crystal & symmetry & system & functional & result & measured \\
\hline
zinc-blende HgSe & F-43m & Cr substituting for Hg, 1 in 16 & PBEsol & energy of substitution 0.67 eV & - \\
Co4Ni & - & (110) film, about 8 Å thick ({210} on the underlying cubic axes) & PBEsol & lattice parameter a 3.475 Å; length of lattice vector b 7.722 Å; mean NN distance 2.360 Å; height difference Δz between the highest and lowest atoms 6.727 Å & - \\
CuBiSF2 & Cmcm & (100) surface, 3.8 Å film & r2SCAN & E$_{vac}$ − E$_{VBM}$ 5.73 eV & - \\
Ge$_4$Ir & No. 152 & Cd atom occupying a Ge lattice site (Cd$_{Ge}$) (site 2 of 3), site fraction 1/24 & r2SCAN & density of electronic states g(E) within roughly 0.4 eV on either side of the Fermi level 0.264 states/eV per atom & - \\
FeMn$_3$Nb$_4$ & No. 47 & neutral H interstitial (H$_{i}$), cell size N$_{atoms}$ = 32 & r2SCAN & density of electronic states g(E) within roughly 0.4 eV on either side of the Fermi level 0.519 states/eV per atom; spin polarisation in the vicinity of the Fermi level 22.86 %; net μ$_{spin}$ per cell 5.351 μ_B; maximum spin magnetic moment on a single atom 1.909 μ_B & - \\
PtNi2Cu3Al6 & Fmm2 & Fe substituting for Al (next to 6 Al, 2 Cu, 4 Ni and 2 Pt), 1 in 12 & PBEsol & density of electronic states g(E) within roughly 0.4 eV on either side of the Fermi level 0.373 states/eV per atom; spin polarisation in the vicinity of the Fermi level -23.14 %; net μ$_{spin}$ per cell 3.124 μ_B; maximum spin magnetic moment on a single atom 2.738 μ_B & - \\
AlNi$_2$Ti & No. 194 & Zn atom occupying an Al lattice site (Zn$_{Al}$), site fraction 1/8 & PBEsol & energy of substitution 1.00 eV & - \\
Al$_2$Ni$_2$Zn & No. 127 & - & HSE12s & density of electronic states g(E) within roughly 0.4 eV on either side of the Fermi level 0.155 states/eV per atom; Voigt–Reuss–Hill shear modulus 82.58 GPa; E$_{VRH}$ 207.3 GPa; second-order elastic constant C$_{11}$ 249.5 GPa; second-order elastic constant C$_{12}$ 85.44 GPa; second-order elastic constant C$_{13}$ 97.39 GPa & - \\
Al$_3$As$_2$PS$_3$Zn$_3$ & No. 8 & - & DD-RSH-CAM & calculated electronic band gap 2.76 eV & - \\
A15 IrTi$_3$ & - & Al atom occupying a Ti lattice site (Al$_{Ti}$), site fraction 1/24 & vdW-DF3-opt2 & density of electronic states g(E) within roughly 0.4 eV on either side of the Fermi level 1.293 states/eV per atom & - \\
PtS & P42/m & Ir substituting for Pt (site 1 of 3), 1 in 16 & GW (G₀W₀@r2SCAN) & calculated widest band gap in the vicinity of the Fermi level 0.429 eV; calculated highest occupied to lowest unoccupied eigenvalue gap 0.297 eV & PtS (tetragonal, B17, P42/mmc): band gap 0.64 eV (polycrystal, thermal gap, p-type) \\
AuBa$_2$Cu & No. 26 & Zn atom occupying an Au lattice site (Zn$_{Au}$), site fraction 1/8 & HSE03 & density of electronic states g(E) within roughly 0.4 eV on either side of the Fermi level 0.593 states/eV per atom & - \\